Computed values

Compound  Space group  Method  Remark  Total magnetic moment per atom [μB/atom]
Mg₃V₇Si₅O₂₀  C2/m, monoclinic  r²SCAN+U  -  0.09
Sr3Co2O5Br2  C2  HSE06+D3  -  0.00
TiWF₆  P1̄, triclinic  r²SCAN+U  the magnetic order is undecided  0.00
YAu₃O₆  P1̄, triclinic  r2SCAN  -  0.00
K₂Mn₃F₉  Cmmm, orthorhombic  r²SCAN+U  -  1.00
NiSiO4  C2/m  r²SCAN+U  -  0.00
Co₂GaF₇  C2/c, monoclinic  r²SCAN+U  -  0.00
YBO3  Pnma  r2SCAN  -  0.00
Ta₄Pt₅Ge₅  I4̄, tetragonal  r2SCAN  -  0.00
In2RuNbO8  P2/c  r2SCAN  -  0.00
LaAuS  R3̄m, rhombohedral  r²SCAN+rVV10  -  0.00
Ni₄Pd  I4/mmm, tetragonal  r²SCAN+rVV10  -  0.65
Hg2Cd3SeS4  I-4m2  r²SCAN+rVV10  -  0.00
CaFe2O4-type NaRu₂O₄  -  r2SCAN  -  0.00
CrSnF₇  Cmme, orthorhombic  r²SCAN+U+rVV10  -  0.00
Ni₂Al₂O₅  Pmma, orthorhombic  r²SCAN+U+rVV10  -  0.00
HfP₂Se₇  C2/m, monoclinic  r²SCAN+rVV10  -  0.00
VWSn2  C2/m  r2SCAN  -  0.00
Mo4As3  C2/m  r2SCAN  -  0.00
ScSn₂SbS₆  P1̄, triclinic  HSE06+D3  -  0.00
Ta₈Mn₇In₅  P4̄m2, tetragonal  r2SCAN  -  0.00
Sc₄Co₃NiIn₂  Amm2, orthorhombic  r2SCAN  the magnetic order is undecided  0.00
GeS₃  Pnma, orthorhombic  r²SCAN+rVV10  -  0.00
Sc₄FeBe  P2/m, monoclinic  r2SCAN  -  0.05
Ca7LaNi4Co4N8  Pmm2  r2SCAN  -  0.13
CaIn₂  P6₃/mmc, hexagonal  revTPSS  -  0.00
HfO(NO₃)₂ (hafnium dinitrate oxide)  P1̄, triclinic  r²SCAN+rVV10  -  0.00
Ba₃FeTiN₄  P2₁/m, monoclinic  r2SCAN  -  0.00
TiGeMoS4  P321  r²SCAN+rVV10  -  0.00
Cu5Se3  P21  r²SCAN+rVV10  the magnetic order is undecided  0.07
SmAlSF₄  P1̄, triclinic  r²SCAN+rVV10  4f moments left out  0.00
Fe₂SBr₂  C2/m, monoclinic  r²SCAN+rVV10  -  0.00